First-principles data

PBE predicts that ScNbSi2 (Pmc21) (-1.5% biaxial strain in the (001) plane) has a volume of 16 Å³/atom. PBE gives HfW2N3 (P2/m) (at 10 GPa) a volume of 10 Å³/atom. PET-OMAD-S (machine-learned potential) predicts that Ru2Rh (Cmcm) has a volume of 13 Å³/atom. r2SCAN gives HfNiSi2 (Pmn2_1) (+1.5% biaxial strain in the (001) plane) a density of states within about 0.2 eV of the Fermi level of 0.281 states/eV per atom.